DFT (LDA) predicts that Mg2AsI in R3m (+3% biaxial strain in the (0001) plane, other dimensions held) has an energy relative to the unstrained structure of 14.56 meV per atom and an average of the two in-plane principal stresses (tension taken as positive) of 2.368 GPa. MACE-MPA-0 (machine-learned potential) predicts that SnSiO4 in Cmmm (under biaxial strain of -4.5% in the (100) plane) has an energy relative to the unstrained structure of 71.62 meV per atom and an average of the two in-plane principal stresses (tension taken as positive) of -27.78 GPa. GFN1-xTB (tight binding) gives BiTe in P-3m1 (under biaxial strain of -3% in the (0001) plane) an energy relative to the unstrained structure of 8.997 meV per atom and an average of the two in-plane principal stresses (tension taken as positive) of -1.554 GPa. PET-MAD-S 1.6 (machine-learned potential) predicts that HfZrTiN3 in P3m1 (biaxially strained by +3% in the (0001) plane, cell otherwise fixed) has an energy relative to the unstrained structure of 29.34 meV per atom and an average of the two in-plane principal stresses (tension taken as positive) of 13.15 GPa. rigid-ion Morse (force field) predicts that Mg2Zn3O5 in C2/m (sheared by +3% between the [010] and [100] axes) has an energy relative to the unstrained structure of 3.004 meV per atom and a tangential stress of 3.473 GPa. PET-OMAD-S (machine-learned potential) predicts that Zr2Ti3N5 in C2/m (under biaxial strain of +1.5% in the (001) plane) has an energy relative to the unstrained structure of 6.633 meV per atom and an average of the two in-plane principal stresses (tension taken as positive) of 6.750 GPa. HSE03 predicts that NaMnO2 in P-1 (+0.5% uniaxial strain along [001]) (remark: doubtful: it includes the strain energy of another functional's geometry) has an energy relative to the unstrained structure of 0.534 meV per atom. DFT-PBEsol gives In5GaN6 in P3m1 (-1% uniaxial strain along [11-20]) an energy relative to the unstrained structure of 0.752 meV per atom and a uniaxial stress σ (positive in tension) of -1.571 GPa.